Computed values

Calculations on a 2D form of magnesium iodide (MgI2) with r2SCAN meta-GGA yield a calculated minimum direct energy gap of 4.807 eV.
Calculations on NaInBr4 (R-3m) with rev-vdW-DF2 yield a calculated minimum direct energy gap of 1.186 eV.
Calculations on Sr3O2S (P-3m1) with GW (G₀W₀@LDA) yield a calculated minimum direct energy gap of 4.564 eV.
Calculations on SnSc2S2Te2 (I-4m2) with DFT-LDA (remark: doubtful: the gap is so narrow that the bands may be crossed or inverted) yield a calculated minimum direct energy gap of 0.704 eV.
With HSE06@PBE, we obtain for Ga2Al4PAs5 (P3m1) (strained +1.2% in shear between [0001] and [1-100]) a calculated minimum direct energy gap of 1.799 eV.
Calculations on GeSiN2O (Cm) (ε_biax = -1.5% in the (001) plane) with GW (G₀W₀@PBE) yield a calculated minimum direct energy gap of 5.934 eV.
Calculations on BC2N (Pmm2) with MS2 yield a calculated minimum direct energy gap of 2.384 eV.
With revPBE, we obtain for yttrium scandate (YScO3) (P6_3/mmc) (ε_biax = -1.2% in the (10-10) plane) a calculated minimum direct energy gap of 3.348 eV.